First-principles data

compound	symmetry	system	theory	result	experiment
AcPd₃	#166	-	DFT-r2SCAN	ρ_calc 11.30 g/cm³; formation energy with respect to competing phases 2 meV per atom; cohesive energy of the solid 4.71 eV/atom; DOS at the Fermi level 0.40 per eV per atom	-
Ru₂TaGe	#225	-	DFT-PBEsol	ρ_calc 13.07 g/cm³; DOS at the Fermi level 1.35 per eV per atom	-
Rb₂Hg₂PdCl₈	#12	-	r2SCAN+rVV10	ρ_calc 4.58 g/cm³; formation energy with respect to competing phases -15 meV per atom; cohesive energy of the solid 2.71 eV/atom	-
CsHoS₂	#194	-	r2SCAN+rVV10	ρ_calc 5.33 g/cm³	-
TlSbO₃	#148	-	DFT-r2SCAN	ρ_calc 6.79 g/cm³; formation energy with respect to competing phases -101 meV per atom; cohesive energy of the solid 4.03 eV/atom	-
Be₂HfN₂	#194	-	DFT-r2SCAN	ρ_calc 8.83 g/cm³; formation energy with respect to competing phases 177 meV per atom; cohesive energy of the solid 5.92 eV/atom	-
Tl₄Sn₃Se₅	#164	-	r2SCAN+rVV10	ρ_calc 7.47 g/cm³; formation energy with respect to competing phases 23 meV per atom; cohesive energy of the solid 3.21 eV/atom; DOS at the Fermi level 0.01 per eV per atom	-
MgIrPtAl	F-43m	-	DFT-PBEsol	ρ_calc 12.87 g/cm³; DOS at the Fermi level 0.37 per eV per atom	-
B19 AuCd	-	-	DFT-r2SCAN	ρ_calc 13.65 g/cm³; formation energy with respect to competing phases -2 meV per atom; cohesive energy of the solid 2.46 eV/atom; DOS at the Fermi level 0.25 per eV per atom	AuCd (trigonal, P31m): density 14.02 g/cm³ (298 K, X-ray density, X-ray diffraction)
CdSbS3	P-1	-	r2SCAN+rVV10	ρ_calc 4.67 g/cm³; formation energy with respect to competing phases 110 meV per atom; cohesive energy of the solid 3.02 eV/atom	-
ZrSnO4	Cmmm	-	DFT-r2SCAN	ρ_calc 6.06 g/cm³; cohesive energy of the solid 6.15 eV/atom	-
LiTl₂YF₆	#225	-	r2SCAN+rVV10	ρ_calc 6.81 g/cm³; formation energy with respect to competing phases 54 meV per atom; cohesive energy of the solid 4.76 eV/atom	-
Lu₂PS	#166	-	DFT-r2SCAN	ρ_calc 8.47 g/cm³; formation energy with respect to competing phases -4 meV per atom; cohesive energy of the solid 5.76 eV/atom; DOS at the Fermi level 0.28 per eV per atom	-
Rb₂C₆H	#164	-	r2SCAN+rVV10	ρ_calc 2.86 g/cm³; formation energy with respect to competing phases 4 meV per atom; cohesive energy of the solid 5.68 eV/atom; DOS at the Fermi level 0.21 per eV per atom	-
ThGe2	Cmcm	-	DFT-r2SCAN	ρ_calc 8.86 g/cm³; formation energy with respect to competing phases 23 meV per atom; cohesive energy of the solid 5.22 eV/atom; DOS at the Fermi level 0.33 per eV per atom	density 8.66 g/cm³ (ZrSi2 type, X-ray)
RaPbW₂O₈	#5	-	DFT-r2SCAN	ρ_calc 7.69 g/cm³; cohesive energy of the solid 6.02 eV/atom	-
Na₂Sm₂Hg₂Tl₃	#164	-	DFT-r2SCAN	ρ_calc 9.44 g/cm³; formation energy with respect to competing phases 66 meV per atom; DOS at the Fermi level 0.54 per eV per atom	-
YPaPt4	I4mm	-	DFT-r2SCAN	ρ_calc 15.63 g/cm³; formation energy with respect to competing phases -15 meV per atom; cohesive energy of the solid 6.74 eV/atom; DOS at the Fermi level 0.40 per eV per atom	-
NaMgBN₂	#119	-	DFT-r2SCAN	ρ_calc 2.30 g/cm³; formation energy with respect to competing phases 141 meV per atom; cohesive energy of the solid 4.50 eV/atom	-
KNaZrTe3	P21/m	-	r2SCAN+rVV10	ρ_calc 4.10 g/cm³; cohesive energy of the solid 3.69 eV/atom	-
Tl₂HfF₆	#216	-	DFT-r2SCAN	ρ_calc 5.67 g/cm³; formation energy with respect to competing phases 75 meV per atom; cohesive energy of the solid 4.86 eV/atom	-
Sr₃Ti₃O₆(BO₃)₂	#189	without spin polarization	DFT-r2SCAN	ρ_calc 4.25 g/cm³; cohesive energy of the solid 6.50 eV/atom	-
MoPoO₄(TeO₃)	#156	-	r2SCAN+D4	ρ_calc 5.86 g/cm³	-
ThScIn₆	#225	-	r2SCAN+rVV10	ρ_calc 8.17 g/cm³; formation energy with respect to competing phases 39 meV per atom; cohesive energy of the solid 3.71 eV/atom; DOS at the Fermi level 0.42 per eV per atom	-